[HISS] gallium on the silicon site near the interface of SiO2 on polar-face GaN, 2.0 Å into the amorphous SiO2 from interface 2, the N face, (000-1), of GaN against SiO2, at a site bonded to 1 N + 3 O (remark: one site in one model; the same calculation in HSE06 missed its lab check): transition level above valence band of GaN (0/-1) = 1.62 eV